| Compound | Space group | System | Theory | Remark | Result |
|---|---|---|---|---|---|
| Ti₃MoC₃ | Cmcm, orthorhombic | - | r2SCAN+SOC | - | N(E) within ~0.4 eV of EF 0.329 states/eV per atom |
| Ni₆AlTe₂ | Cm, monoclinic | neutral tellurium self-interstitial, 36-atom host supercell, chemical potentials taken from the elemental phases | PBEsol | - | E_form 2.19 eV |
| Fe₇Ni | R-3m, rhombohedral | neutral iron vacancy (site 2 of 4), supercell of 32 atoms, under iron-rich conditions | WC | doubtful: it includes the strain energy of another functional's geometry | E_form 2.05 eV |
| delta-AuSn | - | gold-site platinum, 1 in every 16 substituted | HSE06 | - | substitutional energy -1.04 eV |